Task: estimate the PBE0-D3(BJ)//ωB97X-D3(BJ) result for the Cl⁻ + Al(OH)2⁺ ion-pair channel of gas-phase AlCl(OH)2 under electron impact (remark: not checked against measurements; a structure keeps a stray imaginary mode).
Answer: thermochemical threshold E_th(0 K) 8.83 eV

Q: What does ωB97M-V//ωB97X-D3(BJ) give for the gas-phase ion-pair process e⁻ + HfCl2(NH2) → HfCl2⁺ + NH2⁻ + e⁻ (remark: not checked against measurements)?
A: The thermochemical threshold E_th(0 K) is 11.41 eV.

Task: estimate the B2GP-PLYP-D3(BJ)//ωB97X-D3(BJ) result for the gas-phase dissociative ionization e⁻ + BH2(NMe2) → BH(NMe2)⁺ + H + 2 e⁻ (remark: not checked against measurements).
Answer: thermochemical threshold E_th(0 K) 10.76 eV

Q: What does B2GP-PLYP-D3(BJ)//ωB97X-D3(BJ) give for NO⁺ formation from gas-phase HNO (e⁻ + HNO → NO⁺ + H + 2e⁻) (remark: not checked against measurements)?
A: The thermochemical threshold E_th(0 K) is 11.17 eV.

Task: estimate the PBE0-D3(BJ)//ωB97X-D3(BJ) result for the gas-phase dissociative electron attachment e⁻ + AsMe → As⁻ + CH3 (remark: not checked against measurements).
Answer: thermochemical threshold E_th(0 K) 1.63 eV

Task: estimate the CCSD(T)//ωB97X-D3(BJ) result for the gas-phase dissociative ionization e⁻ + Nb(NtBu)H3 → Nb(NtBu)H2 + H⁺ + 2 e⁻ (remark: not checked against measurements; some of this molecule's thresholds have a large triples correction).
Answer: thermochemical threshold E_th(0 K) 16.68 eV

Task: estimate the ωB97M-V//ωB97X-D3(BJ) result for the negative-ion formation pathway Si(NCO) + e⁻ → NCO⁻ + Si in the gas phase (remark: not checked against measurements).
Answer: thermochemical threshold E_th(0 K) 1.23 eV

Task: estimate the r²SCAN-D4//ωB97X-D3(BJ) result for dissociative electron attachment to gas-phase IrF4 yielding F⁻ and IrF3 (remark: not checked against measurements).
Answer: thermochemical threshold E_th(0 K) 1.00 eV

Task: estimate the B2GP-PLYP-D3(BJ)//ωB97X-D3(BJ) result for the InH(PH3) + H⁺ + 2e⁻ channel in the electron ionization of gas-phase InH2(PH3) (remark: not checked against measurements).
Answer: thermochemical threshold E_th(0 K) 15.03 eV

Q: What does B2GP-PLYP-D3(BJ)//ωB97X-D3(BJ) give for the gas-phase dissociative ionization e⁻ + GaMe(OMe) → Ga(OMe) + CH3⁺ + 2 e⁻ (remark: not checked against measurements)?
A: The thermochemical threshold E_th(0 K) is 10.64 eV.

Task: estimate the CCSD(T)//ωB97X-D3(BJ) result for the gas-phase ion-pair formation e⁻ + CBr2 → CBr⁺ + Br⁻ + e⁻ (remark: not checked against measurements).
Answer: thermochemical threshold E_th(0 K) 8.01 eV

Task: estimate the ωB97M-V//ωB97X-D3(BJ) result for WSF⁺ formation from gas-phase WSF2 (e⁻ + WSF2 → WSF⁺ + F + 2e⁻) (remark: not checked against measurements).
Answer: thermochemical threshold E_th(0 K) 14.60 eV